[r²SCAN] LaMn2SiN (Cmcm): pressure coefficient of the band gap dE_g/dP = -16.3 meV/GPa, calculated band gap volume deformation potential = 1.56 eV, calculated hydrostatic deformation potential of the lowest direct gap (dE/d ln V) = 1.66 eV, log-log slope of magnetic moment versus volume = 0.94, bulk modulus under hydrostatic loading = 95.7 GPa
[r²SCAN+rVV10] C14H18Br2N2Pd (P-1): pressure coefficient of the band gap dE_g/dP = 29.4 meV/GPa, calculated band gap volume deformation potential = -0.34 eV, calculated hydrostatic deformation potential of the lowest direct gap (dE/d ln V) = -0.51 eV, bulk modulus under hydrostatic loading = 11.4 GPa